Cu2CdSiS4 (space group Pc) was studied in r2SCAN, where its computed minimum direct energy gap equals 1.622 eV. Experiment gives Cu2CdSiS4 (orthorhombic, Pmn21) a band gap of 2.45 eV.

Within HSE06, WNbSi (space group Pmmn) is found to have a DOS near EF (about ±0.2 eV) of 0.378 states/eV per atom.

Cs3RbAu2P2 (space group Pm) (+3% biaxial strain in the (001) plane, other dimensions held) was studied in HSE06, where its computed minimum direct energy gap equals 1.421 eV.

Within B1WC, γ-InSe (space group R3m) (at 3 GPa) is found to have a computed minimum direct energy gap of 1.180 eV. When InSe (rhombohedral, R3m) at ambient pressure is measured, the smallest direct gap is 1.35 eV.

w-BAs was studied in r2SCAN, where its lattice parameter along the a axis equals 3.367 Å, its c equals 5.578 Å, its crystallographic density Dx equals 5.197 g/cm³, its average nearest-neighbor distance ⟨dNN⟩ equals 2.067 Å, its shortest B–neighbor distance in the first coordination shell equals 2.067 Å and its distance from B to its farthest first-shell neighbor equals 2.087 Å. As measured, BAs (zincblende, F-43m) has a density of 5.22 g/cm³ (300 K).

Li2Mg2AsP (space group P-4m2) (1 + 1 superlattice) was studied in r2SCAN, where its volume per atom equals 19 Å³ per atom.

Within PET-OMAD-S (machine-learned potential), SrMgSi (space group Pnma) is found to have a volume per atom of 25 Å³ per atom.

Nb2VZn (space group P4/mmm) was studied in PET-OMat-S (machine-learned potential), where its formation energy from the elements equals 0.0 eV/atom.